DFT results

Cr3LiO8 [Pnnm, orthorhombic] by r²SCAN (remark: not the ground state; doubtful) → CBM effective mass 2.28 m_0
InAlO3 [R3c] by revPBE → CBM effective mass 0.28 m_0